Computed values

When the gas-phase ion-pair formation e⁻ + O2CH → CO2⁺ + H⁻ + e⁻ (parent molecule: the neutral radical of the formato ligand) is calculated with B2GP-PLYP-D3(BJ)//ωB97X-D3(BJ) (remark: not checked against measurements), the thermochemical threshold energy at 0 K is 12.62 eV.
We ran PBE0-D3(BJ)//ωB97X-D3(BJ) on the gas-phase ion-pair formation e⁻ + Co(acac)2 → Co(acac)⁺ + acac⁻ + e⁻ (acac: acetylacetonato) (remark: not checked against measurements) and found that its thermochemical threshold energy at 0 K is 8.37 eV.
When the gas-phase ion-pair formation e⁻ + SiMe2(NiPr2) → SiMe(NiPr2)⁺ + CH3⁻ + e⁻ is calculated with ωB97M-V//ωB97X-D3(BJ) (remark: not checked against measurements), the thermochemical threshold energy at 0 K is 9.17 eV.
When the gas-phase dissociative ionization e⁻ + Cu(acac)(C2H4) → Cu(acac)⁺ + C2H4 + 2 e⁻ (acac: acetylacetonato) is calculated with PBE0-D3(BJ)//ωB97X-D3(BJ) (remark: not checked against measurements; the double hybrid and the other functionals disagree), the thermochemical threshold energy at 0 K is 9.14 eV.
When the gas-phase dissociative ionization e⁻ + Ta(vinyl)Cl4 → TaCl4⁺ + C2H3 + 2 e⁻ is calculated with ωB97M-V//ωB97X-D3(BJ) (remark: not checked against measurements), the thermochemical threshold energy at 0 K is 9.90 eV.
When the gas-phase dissociative electron attachment e⁻ + GeCl3(OMe) → GeCl2(OMe)⁻ + Cl is calculated with B2GP-PLYP-D3(BJ)//ωB97X-D3(BJ) (remark: not checked against measurements), the thermochemical threshold energy at 0 K is 0.38 eV.
We ran ωB97M-V//ωB97X-D3(BJ) on the dissociative attachment of a free electron to RuH3 (gas phase, products RuH2⁻ and H) (remark: not checked against measurements) and found that its thermochemical threshold energy at 0 K is 1.45 eV.
When the gas-phase dissociative electron attachment e⁻ + Ru(C6H6)(chd) → Ru(C6H6)⁻ + chd (chd: 1,3-cyclohexadiene) is calculated with r2SCAN-D4//ωB97X-D3(BJ) (remark: not checked against measurements), the thermochemical threshold energy at 0 K is 3.03 eV.
We ran B2GP-PLYP-D3(BJ)//ωB97X-D3(BJ) on the gas-phase dissociative electron attachment e⁻ + ZrH2Cl → ZrH2⁻ + Cl (remark: not checked against measurements; a structure keeps a stray imaginary mode; spin-contaminated) and found that its thermochemical threshold energy at 0 K is 4.81 eV.
We ran B2GP-PLYP-D3(BJ)//ωB97X-D3(BJ) on the gas-phase dissociative electron attachment e⁻ + MeCpH → C6H7 (SMILES [CH2]C1=CC=CC1) + H⁻ (parent molecule: 1-methylcyclopentadiene) (remark: not checked against measurements; spin-contaminated) and found that its thermochemical threshold energy at 0 K is 2.97 eV.
When the gas-phase dissociative ionization e⁻ + Si(O)HMe → SiHMe⁺ + O + 2 e⁻ is calculated with B2GP-PLYP-D3(BJ)//ωB97X-D3(BJ) (remark: not checked against measurements), the thermochemical threshold energy at 0 K is 14.68 eV.
When the dissociative attachment of a free electron to MoF2Cl2 (gas phase, products MoF2Cl⁻ and Cl) is calculated with B2GP-PLYP-D3(BJ)//ωB97X-D3(BJ) (remark: not checked against measurements), the thermochemical threshold energy at 0 K is 1.68 eV.
When the gas-phase dissociative ionization e⁻ + YH(OEt)2 → YH(OEt)⁺ + OEt + 2 e⁻ is calculated with PBE0-D3(BJ)//ωB97X-D3(BJ) (remark: not checked against measurements; a structure keeps a stray imaginary mode), the thermochemical threshold energy at 0 K is 10.34 eV.
When the gas-phase dissociative electron attachment e⁻ + Ge(NMe2)4 → Ge(NMe2)3⁻ + NMe2 is calculated with ωB97M-V//ωB97X-D3(BJ) (remark: not checked against measurements), the thermochemical threshold energy at 0 K is 1.26 eV.
When the loss of O⁻ from Nb(O)H3 on gas-phase electron attachment to leave neutral NbH3 is calculated with r2SCAN-D4//ωB97X-D3(BJ) (remark: not checked against measurements; a structure keeps a stray imaginary mode), the thermochemical threshold energy at 0 K is 6.55 eV.
We ran B2GP-PLYP-D3(BJ)//ωB97X-D3(BJ) on the Re⁺ + Cl + 2e⁻ channel of gas-phase ReCl electron ionization (remark: not checked against measurements; includes a large, rough spin-orbit shift; a ground state's spin is unsure) and found that its thermochemical threshold energy at 0 K is 11.17 eV.
When the gas-phase dissociative electron attachment e⁻ + SiMe2(vinyl) → SiMe2 + C2H3⁻ is calculated with B2GP-PLYP-D3(BJ)//ωB97X-D3(BJ) (remark: not checked against measurements), the thermochemical threshold energy at 0 K is 2.56 eV.
When the gas-phase dissociative electron attachment e⁻ + GaCl2(dmae) → GaCl2 + dmae⁻ (dmae: 2-dimethylaminoethoxo) is calculated with B2GP-PLYP-D3(BJ)//ωB97X-D3(BJ) (remark: not checked against measurements), the thermochemical threshold energy at 0 K is 3.20 eV.
We ran PBE0-D3(BJ)//ωB97X-D3(BJ) on gas-phase S⁺ formation via e⁻ + FeS → Fe + S⁺ + 2e⁻ (remark: not checked against measurements) and found that its thermochemical threshold energy at 0 K is 13.78 eV.
When the gas-phase ion-pair formation e⁻ + SiMe(SiH3) → Si(SiH3)⁺ + CH3⁻ + e⁻ is calculated with r2SCAN-D4//ωB97X-D3(BJ) (remark: not checked against measurements), the thermochemical threshold energy at 0 K is 10.83 eV.
We ran r2SCAN-D4//ωB97X-D3(BJ) on the gas-phase dissociative electron attachment e⁻ + Hthd → (CH3)3CC(O)CHC(OH)C(CH2)(CH3)2 + H⁻ (parent molecule: 2,2,6,6-tetramethyl-3,5-heptanedione (enol)) (remark: not checked against measurements) and found that its thermochemical threshold energy at 0 K is 3.44 eV.
When the gas-phase electron-impact dissociative ionization ICN + e⁻ → N⁺ + CI + 2e⁻ (parent molecule: cyanogen iodide) is calculated with ωB97M-V//ωB97X-D3(BJ), the thermochemical threshold energy at 0 K is 22.92 eV.
When the gas-phase dissociative ionization e⁻ + InHMe2 → InHMe⁺ + CH3 + 2 e⁻ is calculated with ωB97M-V//ωB97X-D3(BJ) (remark: not checked against measurements), the thermochemical threshold energy at 0 K is 8.96 eV.
When the gas-phase ion-pair formation e⁻ + TeH(tBu) → TeH⁻ + tBu⁺ + e⁻ is calculated with PBE0-D3(BJ)//ωB97X-D3(BJ) (remark: not checked against measurements), the thermochemical threshold energy at 0 K is 6.66 eV.